optB88-vdW predicts that Sn substituting for Al (8-fold site) in LaPt4Al3 (R-3m) (1 in 21) has a density of states within about 0.4 eV of the Fermi level of 0.303 states/eV per atom.
r2SCAN+SOC gives the neutral zirconium vacancy (site 3 of 3) in C3 Sn2 Zr5 (P-1, #2) (30 atoms/cell) a density of states within about 0.4 eV of the Fermi level of 0.315 states/eV per atom.
r2SCAN+SOC predicts that a substitutional indium impurity at the zinc site (site 2 of 2) in Pd5 Sr4 Zn3 (P-6m2, #187) (sublattice concentration 1/9) has a density of states within about 0.4 eV of the Fermi level of 0.387 states/eV per atom.
r2SCAN+D3(BJ)-ATM gives Au1 Cu1 Sn2 (P-3m1, #164) a density of states within about 0.4 eV of the Fermi level of 0.303 states/eV per atom.
GGA-PBEsol gives Ag8 In2 Sn1 (C2/m, #12) a density of states within about 0.4 eV of the Fermi level of 0.275 states/eV per atom, a shear modulus (Hill average) of 25.53 GPa, a Young's modulus (Hill average) of 70.54 GPa, a Poisson's ratio (Hill average) of 0.382, a longitudinal speed of sound in a polycrystal of 3.632 km/s and a transverse speed of sound in a polycrystal of 1.588 km/s.
HSE predicts that La6 N6 Ni4 P1 Sb3 (Amm2, #38) has a density of states within about 0.4 eV of the Fermi level of 0.220 states/eV per atom and an energy of mixing from La3Ni2N3P2 and La3Ni2N3Sb2 in the I4/mmm structure of 3.007 meV/atom.
r²SCAN gives Mo1 O6 Sr2 Ti1 (P4/mmm, #123) a density of states within about 0.4 eV of the Fermi level of 0.277 states/eV per atom.
WC gives Ag5 Ca2 Zn2 (P4/mmm, #123) a density of states within about 0.4 eV of the Fermi level of 0.382 states/eV per atom.
BEEF-vdW predicts that a substitutional oxygen impurity at the carbon site (next to 6 Nb) in C2 N4 Nb5 Ti1 (P1, #1) (sublattice concentration 1/8) has a density of states within about 0.4 eV of the Fermi level of 0.399 states/eV per atom.
GGA-PBEsol gives a neutral Hf-on-Cu antisite (13-fold site) in Hf5Cu3 (P4/mmm) (32-atom cell) a density of states within about 0.4 eV of the Fermi level of 0.798 states/eV per atom.
DFT-LDA gives a neutral C interstitial in TiIrGe (Pnma) (24-atom cell) a density of states within about 0.4 eV of the Fermi level of 0.619 states/eV per atom.
vdW-DF-cx gives the neutral cobalt vacancy (6-fold site) in Al1 Co1 Hf1 (P31m, #157) (27 atoms/cell) a density of states within about 0.4 eV of the Fermi level of 0.682 states/eV per atom.
TM predicts that C4 Ti3 W1 (I4/mmm, #139) has a density of states within about 0.4 eV of the Fermi level of 0.292 states/eV per atom.
GAM gives Au7 Pt1 (Fm-3m, #225) a density of states within about 0.4 eV of the Fermi level of 0.261 states/eV per atom.
GGA-PBEsol gives neutral interstitial lanthanum in Ge5 La8 Sb1 (I-4, #82) (28 atoms/cell) a density of states within about 0.4 eV of the Fermi level of 0.680 states/eV per atom.
GGA-PBEsol gives a neutral N interstitial in RhCu2Al3 (P-3m1) (36-atom cell) a density of states within about 0.4 eV of the Fermi level of 0.271 states/eV per atom.
MS-PBEl predicts that Au1 Sb1 Sn3 (P1, #1) has a density of states within about 0.4 eV of the Fermi level of 0.439 states/eV per atom.
rev-vdW-DF2 gives Al5 Ca2 Ga2 (P4/mmm, #123) a density of states within about 0.4 eV of the Fermi level of 0.336 states/eV per atom.
DFT-LDA gives Al2 Y3 Zn1 (P4/mmm, #123) a density of states within about 0.4 eV of the Fermi level of 0.620 states/eV per atom.
r²SCAN gives a substitutional copper impurity at the silver site in Ag1 La5 (P4/mmm, #123) (sublattice concentration 1/4) a density of states within about 0.4 eV of the Fermi level of 1.373 states/eV per atom.
r²SCAN gives Al1 Ca1 Cu1 (P31m, #157) a density of states within about 0.4 eV of the Fermi level of 0.498 states/eV per atom.
r2SCAN-L predicts that a neutral Te vacancy in Sc5Ga2Te (Fmmm) (32-atom cell) has a density of states within about 0.4 eV of the Fermi level of 1.117 states/eV per atom.
TM gives a substitutional chlorine impurity at the boron site in AlB2-type TiB2 (P6/mmm, #191) (sublattice concentration 1/16) a density of states within about 0.4 eV of the Fermi level of 0.341 states/eV per atom.
r²SCAN gives a substitutional zirconium impurity at the tungsten site in D019 WIr3 (sublattice concentration 1/6) a density of states within about 0.4 eV of the Fermi level of 0.473 states/eV per atom.
GGA-PBEsol predicts that a substitutional manganese impurity at the tungsten site (site 1 of 3) in N3 W2 (Cm, #8) (sublattice concentration 1/12) has a density of states within about 0.4 eV of the Fermi level of 0.312 states/eV per atom.
r2SCAN+SOC gives a substitutional lead impurity at the yttrium site in ordered YAs0.5Sb0.5 (R-3m, #166) (sublattice concentration 1/14) a density of states within about 0.4 eV of the Fermi level of 0.195 states/eV per atom.
r²SCAN gives a substitutional bromine impurity at the sulfur site in Np4 O3 S1 (Pm-3m, #221) (sublattice concentration 1/4) (remark: doubtful) a density of states within about 0.4 eV of the Fermi level of 1.222 states/eV per atom and a spin polarisation near the Fermi level of 55.23 %.
SG4 gives Cd1 Ge2 La8 Mg5 (I4/mmm, #139) a density of states within about 0.4 eV of the Fermi level of 0.949 states/eV per atom and an energy of mixing from Mg3La4Ge and Cd3La4Ge in the P4/mmm structure of -0.165 meV/atom.
GGA-PBEsol gives Cu2 Ga1 Zr5 (I4/mmm, #139) a density of states within about 0.4 eV of the Fermi level of 0.815 states/eV per atom.
GGA-PBEsol predicts that a substitutional copper impurity at the cobalt site (site 4 of 4) in Co8 Mo1 Nb3 (P3m1, #156) (4.17% Cu doping) has a density of states within about 0.4 eV of the Fermi level of 1.500 states/eV per atom, a spin polarisation near the Fermi level of -1.05 %, a net spin moment of the cell of 1.724 μB and a largest spin moment on one atom of 0.236 μB.
MS2 predicts that a substitutional platinum impurity at the palladium site (next to 10 Pd and 2 Te) in Pd7 Te1 (Fm-3m, #225) (14.3% Pt doping) has a density of states within about 0.4 eV of the Fermi level of 1.090 states/eV per atom.
vdW-DF2 predicts that Al2 Sc3 Zn9 (C2/m, #12) has a density of states within about 0.4 eV of the Fermi level of 0.478 states/eV per atom.